stannite Cu₂BeSnS₄, n-type carriers / HSE06 + spin-orbit coupling / maximum PF/τ at 300 K with a Seebeck coefficient of at least 100 μV/K in magnitude: 2.7 ×10¹⁰ W/(m K² s)
Ca2TiO4 (Fddd), holes / r²SCAN + spin-orbit coupling / max. power factor/τ (T = 300 K): 17 ×10¹⁰ W/(m K² s) / max. power factor/τ (T = 600 K): 22 ×10¹⁰ W/(m K² s) / max. power factor/τ (T = 900 K): 23 ×10¹⁰ W/(m K² s)